DFT results

LaYNi₈Ge₂ (No. 71)
functional: optB88-vdW
remark: doubtful: it includes the strain energy of another functional's geometry
LaNi₄Ge–YNi₄Ge mixing energy (Cmmm endmembers as reference): 1.429 meV per atom